Computed values

Within BLYP, Pb<sub>3</sub>S<sub>2</sub>Se<sub>3</sub>Sn<sub>2</sub> (space group R-3m) (+1% biaxial strain parallel to (10-10)) is found to have a calculated energy gap of 0.20 eV.

Within optB88-vdW, GeSnTe<sub>2</sub> (space group R-3m) is found to have a calculated energy gap of 0.20 eV.